Computed values

## Ba<sub>2</sub>ZnCdO<sub>2</sub>S<sub>2</sub> in Cm
PBEsol results
average Cd nearest-neighbor distance: 2.125 Å
average Zn nearest-neighbor distance: 1.888 Å